Simulation summary

| Crystal | System | Functional | Remark | Result |
|---|---|---|---|---|
| bare NiAl(110) | ordered monolayer of the phosphonic acid C8H19O3P (R-PO(OH)2 → RPO3H* + ½ H2, R = octyl), 4.33 molecules per nm², 1 per cell | BEEF-vdW on rev-vdW-DF2 geometries | not checked against measurements | reaction energy per molecule relative to the uncoated surface and gas-phase molecules (negative = favorable) -2.62 eV; surface work function prior to functionalisation 4.93 eV |
| (111) face of bare nickel | ordered monolayer of the carboxylic acid C9H18O2 (R-COOH → RCOO* + ½ H2, R = octyl), molecules packed at 3.85 per nm², 1 to a cell | r2SCAN+rVV10 on rev-vdW-DF2 geometries | not checked against measurements | reaction energy per molecule relative to the uncoated surface and gas-phase molecules (negative = favorable) -1.78 eV; surface work function prior to functionalisation 5.03 eV |
| bare Cu(110) | ordered monolayer of the phosphonic acid C8H19O3P (R-PO(OH)2 → RPO3H* + ½ H2, R = octyl), 3.72 molecules per nm², 1 per cell | optB88-vdW on rev-vdW-DF2 geometries | not checked against measurements; a thicker slab binds a little more weakly | reaction energy per molecule relative to the uncoated surface and gas-phase molecules (negative = favorable) -2.89 eV |
| (111) face of bare silver | ordered monolayer of the carboxylic acid C12H25NO2 (R-COOH → RCOO* + ½ H2, R = 11-aminoundecyl), molecules packed at 4.63 per nm², 1 to a cell | BEEF-vdW on rev-vdW-DF2 geometries | not checked against measurements | reaction energy per molecule relative to the uncoated surface and gas-phase molecules (negative = favorable) -0.75 eV; surface work function prior to functionalisation 4.65 eV |
| (111) face of bare aluminum | ordered monolayer of the phosphonic acid C4H11O3P (R-PO(OH)2 → RPO3* + H2, R = butyl), molecules packed at 4.84 per nm², 1 to a cell | rev-vdW-DF2 | not checked against measurements; a thicker slab binds a little more weakly; the molecules pull a cation off the surface, and may etch it | reaction energy per molecule relative to the uncoated surface and gas-phase molecules (negative = favorable) -4.15 eV; areal reaction energy ΔE/A (uncoated surface and gas as reference, ΔE < 0 favorable) -20.1 eV/nm² |
| bare Ir(111) | ordered monolayer of the thiol C7H8S (R-SH → RS* + ½ H2, R = benzyl), 5.24 molecules per nm², 2 per cell | rev-vdW-DF2 | not checked against measurements; a thicker slab probably binds a little more strongly | reaction energy per molecule relative to the uncoated surface and gas-phase molecules (negative = favorable) -1.96 eV; areal reaction energy ΔE/A (uncoated surface and gas as reference, ΔE < 0 favorable) -10.3 eV/nm² |
| bare TiO2(110) in the rutile structure | ordered monolayer of the phosphonic acid C11H23O3P (R-PO(OH)2 → RPO3H* + H*, R = undec-10-enyl, H* on a surface anion), molecules packed at 3.49 per nm², 2 to a cell | r2SCAN+rVV10 on rev-vdW-DF2 geometries | not checked against measurements; sensitive to the slab's thickness; protons moved, so the layer isn't quite the equation's product | reaction energy per molecule relative to the uncoated surface and gas-phase molecules (negative = favorable) -3.41 eV |
| (111) face of bare platinum | ordered monolayer of the phosphonic acid C11H25O4P (R-PO(OH)2 → RPO3H* + ½ H2, R = 11-hydroxyundecyl), molecules packed at 4.28 per nm², 2 to a cell | rev-vdW-DF2 | not checked against measurements | reaction energy per molecule relative to the uncoated surface and gas-phase molecules (negative = favorable) -1.77 eV; areal reaction energy ΔE/A (uncoated surface and gas as reference, ΔE < 0 favorable) -7.6 eV/nm²; surface work function prior to functionalisation 5.99 eV |
| bare tetragonal SrTiO3(001), SrO-ended | ordered monolayer of the phosphonic acid C8H19O3P (R-PO(OH)2 → RPO3H* + H*, R = octyl, H* on a surface anion), molecules packed at 2.2 per nm², 2 to a cell | rev-vdW-DF2 | not checked against measurements; protons moved, so the layer isn't quite the equation's product; includes a rearrangement of the surface | reaction energy per molecule relative to the uncoated surface and gas-phase molecules (negative = favorable) -3.91 eV; areal reaction energy ΔE/A (uncoated surface and gas as reference, ΔE < 0 favorable) -8.6 eV/nm² |